{"formula": "gaseous Fe(chd)(CO)2", "case": "name: dicarbonyl(1,3-cyclohexadiene)iron", "xc": "ωB97M-V//ωB97X-D3(BJ)", "remark": "the triplet is spin-contaminated, so the true gap may differ much; a ground state's spin is unsure", "electronic energy of the triplet relative to the singlet [eV]": 0.03}
{"formula": "gaseous Ta(NtBu)H", "case": "name: (tert-butylimido)hydridotantalum", "xc": "B2GP-PLYP-D3(BJ)//ωB97X-D3(BJ)", "remark": "a ground state's spin is unsure; lacks the spin-orbit correction", "electronic energy of the triplet relative to the singlet [eV]": 0.05}
{"formula": "gaseous FeI(CO)4⁺", "case": "singlet, cation of: tetracarbonyliodoiron", "xc": "ωB97M-V//ωB97X-D3(BJ)", "electronic energy of the triplet relative to the singlet [eV]": 0.26, "electronic energy of the quintet relative to the singlet [eV]": 0.27}
{"formula": "gaseous ZrCp(NMe2)2⁻", "case": "singlet, anion of: (cyclopentadienyl)bis(dimethylamido)zirconium", "xc": "ωB97M-V//ωB97X-D3(BJ)", "remark": "a ground state's spin is unsure; more diffuse functions might bind the anion more; the ion is at best metastable", "electronic energy of the triplet relative to the singlet [eV]": 0.13}
{"formula": "gaseous AuBr2⁺", "case": "singlet, rearranged, cation of: gold dibromide", "xc": "PBE0-D3(BJ)//ωB97X-D3(BJ)", "remark": "a ground state's spin is unsure; the ion may have a lower form", "electronic energy of the triplet relative to the singlet [eV]": 0.03}
{"formula": "gaseous Hf(MeCp)⁺", "case": "singlet, cation of: (methylcyclopentadienyl)hafnium", "xc": "r2SCAN-D4//ωB97X-D3(BJ)", "remark": "a ground state's spin is unsure", "electronic energy of the triplet relative to the singlet [eV]": -0.07}
{"formula": "gaseous Pd(hfac)⁻", "case": "singlet, anion of: (hexafluoroacetylacetonato)palladium", "xc": "B2GP-PLYP-D3(BJ)//ωB97X-D3(BJ)", "electronic energy of the triplet relative to the singlet [eV]": 0.74}
{"formula": "gaseous TaCl2(OEt)", "case": "name: dichloro(ethoxo)tantalum", "xc": "ωB97M-V//ωB97X-D3(BJ)", "remark": "spin-contaminated", "electronic energy of the triplet relative to the singlet [eV]": 0.17}